DFT results

crystal	system	theory	remark	highest harmonic vibrational frequency of H [cm⁻¹]	QTAIM charge of H [e]
hydrogen substituting for oxygen (H_O) in a-InGaZnO4 at a low density of 4.75 g/cm³	+1 charge state, H–Zn bond lengths 1.65 Å and 1.68 Å, shortest H···O distance 2.56 Å	DFT-r2SCAN	a learned potential made the glass; this method's wavenumbers just missed their lab check	1767	-0.46
interstitial H in amorphous Ga-Zn-O with an Ga/Zn atomic ratio of 1/5	-1 charge state, H–Zn bond lengths 1.57 Å and 1.67 Å, shortest H···O distance 2.54 Å	DFT-r2SCAN	a learned potential made the glass; this method's wavenumbers just missed their lab check	1892	-0.41
interstitial H in amorphous In-Ga-Zn-O with an In:Ga:Zn atomic ratio of 4:1:1	total charge -1, r(In–H) = 1.80 Å, r(H···O) = 2.85 Å to the nearest O	DFT-r2SCAN	a learned potential made the glass; this method's wavenumbers just missed their lab check	1495	-0.44